DFT results

| Crystal | Symmetry | Method | Result |
|---|---|---|---|
| BiLa3O4Se3 | Amm2, No. 38 | HSE06 | electronic permittivity 7.17; refractive index 2.68; birefringence 0.858; reflectance below the gap 0.208; electronic polarisability 36.8 Å³ per formula unit |
| CsPrS2 | R-3m | r²SCAN and r²SCAN+rVV10 | electronic permittivity 4.65; ionic permittivity 7.81; refractive index 2.16; birefringence 0.183; reflectance below the gap 0.134; electronic polarisability 16.5 Å³ per formula unit |
| PdSeO4 | C2/c | HSE06 | electronic permittivity 3.42; refractive index 1.85; birefringence 0.214; reflectance below the gap 0.089; electronic polarisability 9.81 Å³ per formula unit |
| K2SnO2 | P212121 | r2SCAN | electronic permittivity 3.51; ionic permittivity 4.93; refractive index 1.87; birefringence 0.049; reflectance below the gap 0.093; electronic polarisability 11.8 Å³ per formula unit |
| MoNa3O4F | Pnma, No. 62 | HSE06 | electronic permittivity 2.36; refractive index 1.54; birefringence 0.011; reflectance below the gap 0.045; electronic polarisability 9.90 Å³ per formula unit |
| Be3ZnSe4 | P-43m, No. 215 | r2SCAN | electronic permittivity 5.78; ionic permittivity 2.33; refractive index 2.40; birefringence 0.000; reflectance below the gap 0.170; electronic polarisability 21.7 Å³ per formula unit |
| W2Mg4O9 | C2/c, No. 15 | r²SCAN+U and HSE06 | electronic permittivity 3.91; ionic permittivity 8.46; refractive index 1.98; birefringence 0.085; reflectance below the gap 0.108; electronic polarisability 18.9 Å³ per formula unit |
| HoNaGeO4 | Pnma, No. 62 | r2SCAN | electronic permittivity 3.08; ionic permittivity 5.24; refractive index 1.76; birefringence 0.043; reflectance below the gap 0.075; electronic polarisability 9.34 Å³ per formula unit |